Task: estimate the r2SCAN meta-GGA result for Ce2Ni3Os [R-3m].
Answer: calculated E_gap 0.0 eV

Experimentally, FePS (P21/c) has a band gap of 0.25 eV (arsenopyrite type, ceramic, thermal gap, from data above 500 K, resistivity versus temperature).
Task: estimate the GW (G0W0 from r²SCAN) result for FePS [P2₁/c].
Answer: calculated E_gap 0.9 eV

Task: estimate the r2SCAN meta-GGA result for Ra₄CmIr₃O₁₂ [C2/m].
Answer: calculated E_gap 0.0 eV

Task: estimate the r²SCAN+rVV10 result for Rb₅OIBr₂ [Immm].
Answer: calculated E_gap 1.2 eV

Task: estimate the r²SCAN+rVV10 result for the cesium silver uranium sulfide Cs₂AgU₃S₈ [Cm].
Answer: calculated E_gap 0.0 eV

Task: estimate the HSE06 hybrid DFT result for the barium manganese selenide BaMn₄Se₈ [R-3m].
Answer: calculated E_gap 0.0 eV

Q: What does HSE06 hybrid DFT give for the barium nickel oxide BaNi₄O₈ [R-3m]?
A: The calculated E_gap is 1.6 eV.

Q: What does HSE06 hybrid DFT give for MgGa2TeSe6 [C2/c]?
A: The calculated E_gap is 1.5 eV.

Q: What does HSE06 hybrid DFT give for scheelite-type SrZnF₄?
A: The calculated E_gap is 7.6 eV.

Task: estimate the r²SCAN+rVV10 result for the barium hafnium antimonide BaHfSb₂ [R-3m].
Answer: calculated E_gap 0.0 eV

Task: estimate the HSE06 hybrid DFT result for C₁₆H₁₇F₃N₂O₂ [P-1].
Answer: calculated E_gap 3.4 eV

Q: What does HSE06 hybrid DFT give for the copper uranium sulfide Cu₂U₃S₇ [P6₃]?
A: The calculated E_gap is 1.3 eV.

Task: estimate the r2SCAN meta-GGA result for Ca₂Pt₄CuGa₃ intermetallic [P-4m2].
Answer: calculated E_gap 0.0 eV

Q: What does HSE06 hybrid DFT give for Cs5P2I [I4/mcm]?
A: The calculated E_gap is 0.8 eV.

Task: estimate the r2SCAN meta-GGA result for Fe₄Pd₄Pt intermetallic [I4/mmm].
Answer: calculated E_gap 0.0 eV

Q: What does HSE06 hybrid DFT give for the rubidium thulium zinc telluride RbTmZnTe₃ [Cmcm] (remark: 4f levels left out)?
A: The calculated E_gap is 2.1 eV.